Computed values

Within r2SCAN, NiRh₄Pt₃ [I4/mmm] is found to have a DOS(EF) of 1.24 per eV per atom.
Within r2SCAN+rVV10, osmium tetrachloride (OsCl₄) [Cmmm] is found to have a theoretical bandgap energy of 0.91 eV.